First-principles data

PBEsol on HSE06 geometries run on gallium(III) nitride, substitutional silver on the gallium site, charge -1, spin 1/2, about C3v symmetry, nucleus: Ga with 4 N at 1.92 to 1.96 Å, 1.92 Å from the atom with the most spin, mean of 3 alike finished: ⁶⁹Ga quadrupolar coupling constant CQ = 8.78 MHz, local spin population from Voronoi analysis = 0.001 electrons